1. Tb5CuBi3 (space group P-62m): r2SCAN+rVV10 electrons per atom (filled shells, Bi 6p) 3.6, band centre from the Fermi level (filled shells, Bi 6p) -2.99 eV
2. KGdNb₆Cl₁₈ (space group R3): r2SCAN+rVV10 electrons per atom (filled shells, K 3p) 6.0, band centre from the valence band top (filled shells, K 3p) -14.26 eV, electrons per atom (filled shells, Gd 5d) 1.6, electrons per atom (filled shells, Gd 4f) 7.1, band centre from the valence band top (filled shells, Gd 4f) -5.59 eV, electrons per atom (filled shells, Nb 4d) 3.8
3. Y₂Nb₂C₃ (space group C2/m): DFT (r2SCAN) electrons per atom (filled shells, Y 4d) 2.0, electrons per atom (filled shells, Nb 4d) 3.9, electrons per atom (filled shells, C 2p) 3.2, band centre from the Fermi level (filled shells, C 2p) -2.94 eV
4. SnGe₂S₆ (space group C2/c): r2SCAN+rVV10 electrons per atom (filled shells, Sn 5s) 1.2, band centre from the valence band top (filled shells, Sn 5s) -8.12 eV, electrons per atom (filled shells, Sn 5p) 1.9, electrons per atom (filled shells, Ge 4s) 1.2, band centre from the valence band top (filled shells, Ge 4s) -9.99 eV, electrons per atom (filled shells, Ge 4p) 2.2
5. La₆CN₂ (space group C2/m): r2SCAN+rVV10 electrons per atom (filled shells, La 5d) 1.9, band centre from the Fermi level (filled shells, La 5d) -1.82 eV, electrons per atom (filled shells, La 4f) 0.2, band centre from the Fermi level (filled shells, La 4f) -1.97 eV, electrons per atom (filled shells, C 2p) 2.9, band centre from the Fermi level (filled shells, C 2p) -2.04 eV
6. K₂AgSbS₄ (space group Pnn2): r2SCAN+rVV10 electrons per atom (filled shells, Sb 5p) 2.5, electrons per atom (filled shells, S 3p) 4.9, band centre from the valence band top (filled shells, S 3p) -2.53 eV
7. La₃Rh₂Zn₉ (space group Immm): DFT (r2SCAN) electrons per atom (filled shells, La 5d) 2.9, band centre from the Fermi level (filled shells, La 5d) -2.27 eV, electrons per atom (filled shells, La 4f) 0.2, band centre from the Fermi level (filled shells, La 4f) -1.51 eV, electrons per atom (filled shells, Rh 4d) 8.7, band centre from the Fermi level (filled shells, Rh 4d) -2.21 eV
8. Fr₂PtSb₂ (space group Cmcm): r2SCAN+rVV10 electrons per atom (filled shells, Pt 5d) 9.2, band centre from the valence band top (filled shells, Pt 5d) -2.09 eV, electrons per atom (filled shells, Sb 5s) 1.7, band centre from the valence band top (filled shells, Sb 5s) -8.65 eV, electrons per atom (filled shells, Sb 5p) 3.8, band centre from the valence band top (filled shells, Sb 5p) -1.91 eV
9. BiAs₃ (space group R3̄m): r2SCAN+rVV10 electrons per atom (filled shells, Bi 6s) 1.9, band centre from the Fermi level (filled shells, Bi 6s) -11.22 eV, electrons per atom (filled shells, Bi 6p) 2.7, band centre from the Fermi level (filled shells, Bi 6p) -3.80 eV, electrons per atom (filled shells, As 4s) 1.8, band centre from the Fermi level (filled shells, As 4s) -11.15 eV
10. Mn₄OF₆ (space group P4₂/nmc): r2SCAN+U electrons per atom (filled shells, Mn 3d) 5.1, band centre from the valence band top (filled shells, Mn 3d) -2.21 eV, electrons per atom (filled shells, O 2p) 5.3, band centre from the valence band top (filled shells, O 2p) -3.02 eV, electrons per atom (filled shells, F 2p) 5.7, band centre from the valence band top (filled shells, F 2p) -4.96 eV
11. RbLiPuBr₅ (space group C2/c): r2SCAN+U electrons per atom (filled shells, Rb 4p) 6.0, band centre from the valence band top (filled shells, Rb 4p) -9.89 eV, electrons per atom (filled shells, Pu 6d) 1.8, electrons per atom (filled shells, Pu 5f) 5.2, band centre from the valence band top (filled shells, Pu 5f) -0.59 eV, electrons per atom (filled shells, Br 4p) 5.5
12. CoSn6Sb (space group C2/m): DFT (r2SCAN) electrons per atom (filled shells, Sb 5s) 1.6, band centre from the Fermi level (filled shells, Sb 5s) -9.50 eV, electrons per atom (filled shells, Sb 5p) 3.4, band centre from the Fermi level (filled shells, Sb 5p) -3.21 eV
13. KPtPaS₃ (space group Cmcm): DFT (r2SCAN) electrons per atom (filled shells, K 3p) 6.0, band centre from the valence band top (filled shells, K 3p) -14.41 eV, electrons per atom (filled shells, Pt 5d) 8.8, band centre from the valence band top (filled shells, Pt 5d) -3.04 eV, electrons per atom (filled shells, Pa 6d) 2.9, electrons per atom (filled shells, Pa 5f) 1.7
14. HoCoIn₅ (space group P4/mmm): DFT (r2SCAN) electrons per atom (filled shells, In 5p) 2.0, band centre from the Fermi level (filled shells, In 5p) -3.47 eV
15. Mg₂NiWO₆ (space group P2₁/c): r2SCAN+U electrons per atom (filled shells, Ni 3d) 8.2, band centre from the valence band top (filled shells, Ni 3d) -2.46 eV, electrons per atom (filled shells, W 5d) 3.0, band centre from the valence band top (filled shells, W 5d) -4.78 eV, electrons per atom (filled shells, O 2p) 5.1, band centre from the valence band top (filled shells, O 2p) -2.84 eV
16. CoNiGa₃ (space group Imma): DFT (r2SCAN) electrons per atom (filled shells, Ga 4p) 2.2, band centre from the Fermi level (filled shells, Ga 4p) -4.19 eV
17. C₆H₁₀CdCl₄N₂ (space group P2₁/c): r2SCAN+rVV10 electrons per atom (filled shells, N 2p) 3.9, band centre from the valence band top (filled shells, N 2p) -7.65 eV, electrons per atom (filled shells, H 1s) 0.5, band centre from the valence band top (filled shells, H 1s) -6.49 eV, electrons per atom (filled shells, Cd 4d) 10, band centre from the valence band top (filled shells, Cd 4d) -6.54 eV
18. Tl₃OBr (space group P6₃/mmc): r2SCAN+rVV10 electrons per atom (filled shells, Br 4p) 5.3, band centre from the valence band top (filled shells, Br 4p) -2.48 eV
19. C4H5N5O4 (space group Pc): r2SCAN+rVV10 electrons per atom (filled shells, C 2p) 2.4, band centre from the valence band top (filled shells, C 2p) -5.40 eV, electrons per atom (filled shells, H 1s) 0.6, band centre from the valence band top (filled shells, H 1s) -5.88 eV, electrons per atom (filled shells, O 2p) 4.4, band centre from the valence band top (filled shells, O 2p) -3.89 eV
20. BaSrNi₂As₄ (space group Amm2): DFT (r2SCAN) electrons per atom (filled shells, As 4p) 3.9, band centre from the Fermi level (filled shells, As 4p) -3.27 eV
21. Rb₂BaNpTe₄ (space group P2/m): r2SCAN+rVV10 electrons per atom (filled shells, Rb 4p) 6.0, band centre from the valence band top (filled shells, Rb 4p) -11.00 eV, electrons per atom (filled shells, Ba 5p) 6.0, band centre from the valence band top (filled shells, Ba 5p) -12.60 eV, electrons per atom (filled shells, Np 6d) 2.2, electrons per atom (filled shells, Np 5f) 4.0
22. SrCu₉Ge₄ (space group I4/mcm): DFT (r2SCAN) electrons per atom (filled shells, Cu 3d) 9.7, band centre from the Fermi level (filled shells, Cu 3d) -3.49 eV, electrons per atom (filled shells, Ge 4s) 1.6, band centre from the Fermi level (filled shells, Ge 4s) -9.22 eV, electrons per atom (filled shells, Ge 4p) 3.5, band centre from the Fermi level (filled shells, Ge 4p) -3.90 eV
23. C₈H₁₀Ag₂N₆O₄S (space group C2/c): r2SCAN+rVV10 electrons per atom (filled shells, N 2p) 3.7, band centre from the valence band top (filled shells, N 2p) -5.22 eV, electrons per atom (filled shells, H 1s) 0.6, band centre from the valence band top (filled shells, H 1s) -6.96 eV, electrons per atom (filled shells, S 3p) 1.2, band centre from the valence band top (filled shells, S 3p) -6.57 eV
24. Na₄TiS₄ (space group P4̄2₁c): DFT (r2SCAN) electrons per atom (filled shells, Ti 3d) 2.6, electrons per atom (filled shells, S 3p) 5.0, band centre from the valence band top (filled shells, S 3p) -1.40 eV